crystal & space group & theory & interband imaginary permittivity ε″ at 3 eV & interband imaginary permittivity ε″ at 5 eV \\
\hline
orthorhombic W$_3$TiB$_4$ & Pmm2, #25 & r2SCAN & 17 & 13 \\